the reaction CH3OH* + F* → CH3O* + HF* on Mo(110) precovered with 7.1 F per nm², 1.12 nm² cell | harmonic transition-state theory on rev-vdW-DF2 (remark: this method missed its lab check on clean surfaces' barriers; the layer rearranges into a higher form than its reference, and a lower one may exist) | log10 of the forward rate constant in s⁻¹ (200 °C, per site at unit coverages) 10.0 | log10 of the forward rate constant in s⁻¹ (300 °C, per site at unit coverages) 10.9 | log10 of the forward rate constant in s⁻¹ (400 °C, per site at unit coverages) 11.5
Mo(NH2)Cl3* dissociation to Mo(NH)Cl3* and H* on the Mo/N termination of β-Mo2N(001) | harmonic transition-state theory on rev-vdW-DF2 (remark: this method missed its lab check on barriers) | log10 of the forward rate constant in s⁻¹ (200 °C) 1.9 | log10 of the forward rate constant in s⁻¹ (300 °C) 3.9 | log10 of the forward rate constant in s⁻¹ (400 °C) 5.3
the reaction N2H4* → NH2NH* + H* on Ir(111) precovered with 13.6 F per nm², 1.03 nm² cell | harmonic transition-state theory on RPBE//rev-vdW-DF2 | log10 of the forward rate constant in s⁻¹ (200 °C) -9.9 | log10 of the forward rate constant in s⁻¹ (300 °C) -5.8 | log10 of the forward rate constant in s⁻¹ (400 °C) -2.9 | log10 of the backward rate constant in s⁻¹ (300 °C, per site at unit coverages) 1.7
reaction O2* → 2 O* on Sc/Si-terminated ScSi(010) (axes c < a < b) | harmonic transition-state theory on RPBE//rev-vdW-DF2 (remark: the program warned about an electronic state; it probably has a faster way to split) | log10 of the forward rate constant in s⁻¹ (200 °C) 9.3 | log10 of the forward rate constant in s⁻¹ (300 °C) 10.0 | log10 of the forward rate constant in s⁻¹ (400 °C) 10.4 | log10 of the backward rate constant in s⁻¹ (300 °C, per site at unit coverages) -24.0 | log10 of the reaction probability per collision from the gas (300 °C) 0.0